First-principles data

Q: What does a learned potential (on structures that it relaxed and DFT didn't) give for 4H-SiC (ion: Cu, by: interstitial, directions: 1)?
A: The MLFF-predicted migration energy E_m of Cu_i along the easiest route is 1.63 eV.

Task: estimate the a learned potential (on structures that it relaxed and DFT didn't) result for ScWN₃ (C2/c) (ion: Cu, by: interstitial, directions: 1).
Answer: MLFF-predicted migration energy E_m of Cu_i along the easiest route 0.74 eV